r²SCAN run on SiSnO4 (space group P21/c) finished: mean distance from the Si site to its 6 nearest neighbours = 1.818 Å